Simulation summary

LaZnAl₂Si (I4mm, No. 107) | HSE03 | theoretical band gap: 0.00 eV
TaZrAl₄ (F4̄3m, No. 216) | HSE06 hybrid DFT | theoretical band gap: 0.00 eV
SrLa₂Se₂F₄ (I4/mmm, No. 139), using the SrLa₂S₂F₄ cell parameters | PBEsol+D3 | theoretical band gap: 1.28 eV
Cu₂HgTiS₄ (I4̄2m, No. 121), +1.5% axial strain in the [100] direction | MS1 | theoretical band gap: 0.41 eV